Computed values

hybrid DFT (HSE06) run on C22H24N4NiO8 (space group P-1, no. 2) finished: computed bandgap energy = 4.11 eV
DFT (r2SCAN) run on ordered Ta1.5Nb0.5Ru (space group Cmmm, no. 65) finished: plasma frequency ω_p = 4.17 eV, v_F,rms = 5.60 ×10⁵ m/s, electrical resistivity times electron MFP = 16.9 ×10⁻¹⁶ Ω m², minimum plasma frequency = 3.65 eV, plasma frequency along the direction where it is highest = 4.49 eV, ρ × λ (best axis) = 13.8 ×10⁻¹⁶ Ω m²
DFT (r2SCAN) run on HfAgGeO5 (space group C2/c, no. 15) finished: per-atom electron population of the occupied Ge(4p) states = 0.9, occupied Ge 4p band center relative to the valence band maximum = -4.39 eV, per-atom electron population of the occupied O(2p) states = 5.0, occupied O 2p band center relative to the valence band maximum = -2.66 eV
r2SCAN+rVV10 run on Pu2SeCl2 (space group R-3m, no. 166) finished: closest Pu–Cl contact distance = 2.83 Å, closest Pu–Se contact distance = 2.90 Å
DFT (r2SCAN) run on Hf4C3 (hafnium carbide) (space group R-3m, no. 166) finished: imaginary part of the interband dielectric function at 3 eV = 10, imaginary part of the interband dielectric function at 5 eV = 8.0
r2SCAN+rVV10 shifted to the HSE06 gap run on Tl2KBrF2 (space group P21/m, no. 11) finished: long-wavelength index of refraction = 1.99, clamped-ion dielectric permittivity ε(∞) = 3.98, refractive index at 589 nm = 2.09, double refraction at long wavelengths = 0.128, birefringence at a wavelength of 589 nm = 0.161, V_d = 14
r2SCAN+U run on PaPuMoO6 (space group P-31c) finished: mean Pa Bader volume = 15.8 Å^3, mean Pu Bader volume = 16.9 Å^3, mean Mo Bader volume = 12.3 Å^3, mean O Bader volume = 14.0 Å^3
DFT (r2SCAN) run on ZrTaAs (zirconium tantalum arsenide) (space group I4/mmm, no. 139) finished: per-atom electron population of the occupied Zr(4d) states = 3.2, Zr 4d-band center vs. E_F (occupied states) = -2.64 eV, per-atom electron population of the occupied Ta(5d) states = 4.1, Ta 5d-band center vs. E_F (occupied states) = -2.75 eV, per-atom electron population of the occupied As(4s) states = 1.5, As 4s-band center vs. E_F (occupied states) = -12.60 eV
r2SCAN+rVV10 run on Sn3Se3S (space group P21/m, no. 11) finished: electronic DOS at the Fermi energy = 0.021 per eV per atom
r2SCAN + spin-orbit coupling run on MgCl2·2H2O (space group C2/m, no. 12) finished: spin splitting ΔE_VB = 0.00 meV, valence-band spin-splitting coefficient α = 0.00 eV Å, conduction band spin-splitting energy = 0.00 meV, CB spin-splitting coefficient α = 0.00 eV Å
DFT (r2SCAN) run on Sr3Lu4O9 (strontium lutetium oxide) (space group R32, no. 155) finished: mean Sr Bader volume = 18.0 Å^3, mean Lu Bader volume = 12.2 Å^3, mean O Bader volume = 15.8 Å^3
DFT (r2SCAN) run on Tb10Mn13C18 (space group I-43m) (remark: 4f levels left out) finished: computed bandgap energy = 0.00 eV
r2SCAN+rVV10 shifted to the HSE06 gap run on C20H26MnN4O12S2 (space group P-1, no. 2) finished: refractive index at 589 nm in a direction 14° from the a axis = 1.55, index of refraction at 24° to the b-axis for a wavelength of 589 nm = 1.81, refractive index at 589 nm at 38° to the c axis = 1.91
DFT (r2SCAN) run on Hf-Pd-Au compound HfPd6Au (space group P4/mmm, no. 123) finished: average volume per atom = 15.7 Å3/atom
DFT (r2SCAN) run on Nb-V-Pd compound Nb6VPd (space group I4/mmm, no. 139) finished: bulk modulus B = 173 GPa
DFT (r2SCAN) run on YCu6Al6 (space group Immm) finished: orbital-resolved DOS at E_F for Y 4d (eV⁻¹ per Y atom) = 0.53, orbital-resolved DOS at E_F for Cu 3d (eV⁻¹ per Cu atom) = 0.077, orbital-resolved DOS at E_F for Al 3p (eV⁻¹ per Al atom) = 0.23
DFT (r2SCAN) run on TiFeGe (titanium iron germanide) (space group Pnma, no. 62) finished: bulk modulus B = 142 GPa
r2SCAN+U+rVV10 shifted to the HSE06 gap run on MnTlAsI6 (space group P312, no. 149) finished: n_o(589 nm) = 2.90, refractive index n_c at 589 nm = 2.85
DFT (r2SCAN) run on Mg2Al3TiS8 (space group R-3m) finished: magnetic moment per atom = 0.00 μ_B/atom
DFT (r2SCAN) run on AlIr2Co2Hf2Mg (space group P-4m2, no. 115) finished: per-atom electron population of the occupied Hf(5d) states = 3.2, Hf 5d-band center vs. E_F (occupied states) = -2.88 eV, per-atom electron population of the occupied Co(3d) states = 7.9, Co 3d-band center vs. E_F (occupied states) = -1.82 eV, per-atom electron population of the occupied Ir(5d) states = 8.1, Ir 5d-band center vs. E_F (occupied states) = -3.13 eV
DFT (r2SCAN) run on Ba-Cu-Al compound Ba4Cu3Al (space group Pmm2, no. 25) finished: zz component of the Al electric-field-gradient tensor in its principal axis system = -1.79 ×10²¹ V/m², η_Q(Al) = 0.50, Al NQCC (absolute value) = 6.34 MHz, highest NQR transition frequency for Al = 1.82 MHz
DFT (r2SCAN) run on Zr-Rh-Al compound ZrRh4Al3 (space group R-3m, no. 166) finished: average volume per atom = 14.4 Å3/atom
DFT (r2SCAN) run on Ba2AuInO4 (barium gold indium oxide) (space group P4/mmm, no. 123) finished: electron DOS effective mass = 0.58 m₀, effective density of states in the conduction band at 300 K = 1.1e+19 cm^-3, energy separation to the next conduction band = 2.01 eV, m_h = 0.96 m₀, valence-band density-of-states effective mass = 2.1 m₀, effective valence band density of states (300 K) = 7.4e+19 cm^-3
hybrid DFT (HSE06) run on Fe2(SeO3)3·H2O (space group P21/c, no. 14) finished: computed smallest direct gap = 3.60 eV